Calculated properties

Crystal & Case & Method & Remark & 10 eV total electron ionisation (EI) cross-section [Å²] & 12 eV total electron ionisation (EI) cross-section [Å²] & 15 eV total electron ionisation (EI) cross-section [Å²] & 20 eV total electron ionisation (EI) cross-section [Å²] & 30 eV total electron ionisation (EI) cross-section [Å²] & 50 eV total electron ionisation (EI) cross-section [Å²] \\
\hline
gaseous SiH(NH2)3 & name: triaminosilane & binary-encounter-Bethe (BEB) theory on Hartree-Fock orbitals with an ωB97M-V threshold & not checked against measurements & 0.0814 & 0.505 & 1.55 & 3.75 & 7.22 & 10.2 \\